Calculated properties

With a mean-field microkinetic model on optB88-vdW//rev-vdW-DF2 (worse than guessing on published processes), we obtain for thermal ALD of Pt on Pt(111) from Pt(CH3)2(cod), then O2, then H2 (doses: 10 Pa for 2 s then 100 Pa for 10 s then 100 Pa for 10 s, with 5 s purges, cod: 1,5-cyclooctadiene) (remark: this model missed its lab check; the precursor already loosens a ligand as it lands; the model has no sink for the precursor's carbon, so any that stays limits growth; self-limited growth, with solid C favoured) a net number of Pt atoms deposited per unit area per cycle at 200 °C of 1.2 atoms/nm².